Simulation summary

Hf3Ga2 [P4/mbm] / HISS / density of states within about 0.2 eV of the Fermi level 0.739 states/eV per atom
PtPdGe2 [Pmn21], +1.5% biaxial strain in the (001) plane / DFT-PBEsol / density of states within about 0.2 eV of the Fermi level 0.255 states/eV per atom / energy relative to the unstrained cell 4.723 meV/atom / mean in-plane stress, positive in tension 3.061 GPa
Cu2InGa4 [C2/m], -1.5% biaxial strain in the (100) plane / DFT-r2SCAN / density of states within about 0.2 eV of the Fermi level 0.312 states/eV per atom / mean in-plane stress, positive in tension -1.762 GPa
Fe2WCSn [P4/mmm], on the lattice of Fe2CrCSn / DFT-HSE06 / density of states within about 0.2 eV of the Fermi level 0.269 states/eV per atom / spin polarisation near the Fermi level -65.89 % / shear modulus (Hill average) 88.39 GPa / Young's modulus (Hill average) 215.7 GPa / elastic constant C11 256.8 GPa / elastic constant C12 78.94 GPa
SrPd2GaAl [I-4m2] / DFT-HSE06 / density of states within about 0.2 eV of the Fermi level 0.414 states/eV per atom
PdCu2Zn2 [R-3m], on the lattice of PdAu2Zn2 / r2SCAN+SOC / density of states within about 0.2 eV of the Fermi level 0.264 states/eV per atom
HfZrSbP [P-6m2], on the lattice of HfZrAsP / HISS / density of states within about 0.2 eV of the Fermi level 0.169 states/eV per atom
CuAl [Cmcm] / DFT (LDA) / density of states within about 0.2 eV of the Fermi level 0.257 states/eV per atom / mean Fermi velocity 10.62 10⁵ m/s
TiMnPdCd [Pmmm], -1.5% biaxial strain in the (010) plane / DFT-PBEsol (remark: doubtful) / density of states within about 0.2 eV of the Fermi level 0.831 states/eV per atom / mean Fermi velocity 2.474 10⁵ m/s / spin polarisation near the Fermi level -55.35 % / largest spin moment on one atom 2.339 μB / energy relative to the unstrained cell 3.654 meV/atom / mean in-plane stress, positive in tension -2.670 GPa
BaYSb [I4/mmm], on the lattice of BaYBi / GAM / density of states within about 0.2 eV of the Fermi level 1.381 states/eV per atom
Cd3SnSe3Te [Amm2] / DFT-r2SCAN / density of states within about 0.2 eV of the Fermi level 0.137 states/eV per atom
Zr2S [P63/mmc] / DFT-r2SCAN / density of states within about 0.2 eV of the Fermi level 0.386 states/eV per atom
Pd2Sn3 [P63/mmc] / optB88-vdW / density of states within about 0.2 eV of the Fermi level 0.349 states/eV per atom
TiAu6Zn [P4/mmm] / DFT-r2SCAN (remark: doubtful: it relaxed to a cell whose proportions differ from the given one's by over 8%) / density of states within about 0.2 eV of the Fermi level 0.603 states/eV per atom / spin polarisation near the Fermi level 31.43 % / largest spin moment on one atom 1.150 μB
MgZr2N [C2/m] / DFT-HSE06 / density of states within about 0.2 eV of the Fermi level 0.446 states/eV per atom / mean Fermi velocity 4.152 10⁵ m/s
HgSn2Se3 [I4/mmm] / DFT (LDA) / density of states within about 0.2 eV of the Fermi level 0.306 states/eV per atom
IrRhGa4 [P4/mmm] / DFT-r2SCAN / density of states within about 0.2 eV of the Fermi level 0.446 states/eV per atom
VSn2S4Se2 [P-3m1] / vdW-DF2 / density of states within about 0.2 eV of the Fermi level 0.424 states/eV per atom / spin polarisation near the Fermi level 83.85 % / largest spin moment on one atom 1.481 μB
SrPb2As2 [P-3m1], on the lattice of SrCa2As2 / r2SCAN+D3(BJ) / density of states within about 0.2 eV of the Fermi level 0.220 states/eV per atom
PdAgGa2 [P4/mmm] / DFT (LDA) / density of states within about 0.2 eV of the Fermi level 0.323 states/eV per atom
SnVMoS6 [P3m1] / WC / density of states within about 0.2 eV of the Fermi level 0.306 states/eV per atom / spin polarisation near the Fermi level 46.69 % / largest spin moment on one atom 1.075 μB
PSO [I4/mmm] / HLE17 / density of states within about 0.2 eV of the Fermi level 0.099 states/eV per atom
VMn [Imma] / SCAN / density of states within about 0.2 eV of the Fermi level 0.617 states/eV per atom / mean Fermi velocity 4.606 10⁵ m/s
Sr2RhCoSi2 [P-4m2], +2.4% biaxial strain in the (001) plane / DFT-r2SCAN / density of states within about 0.2 eV of the Fermi level 0.543 states/eV per atom / mean in-plane stress, positive in tension 3.249 GPa
LaCo2SiN [Cmcm], on the lattice of LaMn2SiN / DFT-r2SCAN / density of states within about 0.2 eV of the Fermi level 0.631 states/eV per atom / spin polarisation near the Fermi level -20.50 %
RuCo4Ni5 [P3m1] / DFT-HSE06 / density of states within about 0.2 eV of the Fermi level 0.414 states/eV per atom / spin polarisation near the Fermi level -28.03 % / largest spin moment on one atom 2.085 μB
Si4CSn3 [R3m], at 3 GPa / MS1 / density of states within about 0.2 eV of the Fermi level 0.114 states/eV per atom
Sc4CoCu2Ga [R-3m] / DFT-r2SCAN / density of states within about 0.2 eV of the Fermi level 0.589 states/eV per atom
Ta3Ru4Zn [R-3m] / DFT-HSE06 / density of states within about 0.2 eV of the Fermi level 0.290 states/eV per atom
Ni5GaP [P4/mmm], -1.6% biaxial strain in the (100) plane / SCAN+rVV10 / density of states within about 0.2 eV of the Fermi level 0.167 states/eV per atom
Hf4ScGaN2 [P-6m2], +1% uniaxial strain along [1-100] / DFT-r2SCAN / density of states within about 0.2 eV of the Fermi level 0.467 states/eV per atom / energy relative to the unstrained cell 1.159 meV/atom / uniaxial stress, positive in tension 2.353 GPa
PdCu8 [I4/mmm], +2.4% uniaxial strain along [001] / PBEsol+SOC (remark: doubtful: the k-mesh, or the interpolation on it, may be too coarse) / density of states within about 0.2 eV of the Fermi level 0.289 states/eV per atom